Simulation summary

compound, symmetry, theory, result
CsH2ICl8, P-1, r2SCAN+rVV10, ΔE(VB1–VB2) 0.22 eV
LaYSc2Se4, P2/m, r²SCAN, mean net atomic charge of La from Bader analysis 1.46 e; mean net atomic charge of Y from Bader analysis 1.68 e; mean net atomic charge of Sc from Bader analysis 1.59 e; mean net atomic charge of Se from Bader analysis -1.58 e
Sc2AgGe2, P4/mbm, r²SCAN, occupation n_3d per Sc atom 1.9; mean energy of the filled scandium 3d states measured from the Fermi level -1.89 eV; occupation n_4d per Ag atom 9.7; mean energy of the filled silver 4d states measured from the Fermi level -5.27 eV; occupation n_4s per Ge atom 1.4; mean energy of the filled germanium 4s states measured from the Fermi level -9.04 eV
K2MnSnF6, R-3, r2SCAN+U, volume 17 Å³/atom